Calculated properties

aqueous conversion of [Cd(HPO4)(H2O)5] (distorted octahedral, singlet, ligand bound by 1 phosphoryl O, protonated at phosphoryl O) to [Cd(HPO4)(H2O)6] (capped trigonal prismatic, singlet, ligand bound by 1 phosphoryl OH, protonated at coordinated phosphoryl O), balanced by liquid water; ligand, in any protonation state: phosphate
functional: LC-ωPBE-D3(BJ)/SMD//B3LYP-D4 with no outer waters
remark: not checked against measurements
standard Gibbs energy change (ΔG°, 25 °C): 20.3 kJ/mol

aqueous conversion of [TiF2(OH)3(H2O)]⁻ (distorted octahedral, singlet) to [TiOF2(OH)]⁻ (tetrahedral, singlet), reaction balanced with liquid water
functional: r2SCAN-D4/SMD//B3LYP-D4 with no outer waters
remark: not checked against measurements
standard Gibbs energy change (ΔG°, 25 °C): -6.9 kJ/mol